Computed values

- 4H-carborundum, complex formed by a vanadium atom occupying a Si lattice site and a vacancy on the Si sublattice, 4H polytype, charge -2, spin 1/2, on the hexagonal site of Si and the quasi-cubic site of Si, about C1 symmetry, nucleus: C with 4 Si at 1.87 to 1.91 Å, 2.93 Å from the atom with the most spin: PBEsol on HSE06 geometries (remark: the ground state is unsure) ¹³C isotropic hyperfine parameter a$_{iso}$ 10.2 MHz, b(¹³C) (where A∥ = a + 2b) 2.77 MHz, Voronoi spin population of the atom 0.026 electrons
- cubic diamond (carbon), Ge–vacancy defect pair (GeC–VC), charge 0, spin 1, about D3d symmetry, nucleus: C with 4 C at 1.53 to 1.55 Å, 2.44 Å from the atom with the most spin, mean of 12 alike: HSE06 ¹³C isotropic hyperfine parameter a$_{iso}$ 4.70 MHz, b(¹³C) (where A∥ = a + 2b) 1.29 MHz, Voronoi spin population of the atom 0.017 electrons, net s-electron spin within the atom's projector augmented-wave sphere 0.002 electrons, atomic p spin population ρ$_p$ (PAW sphere) 0.012 electrons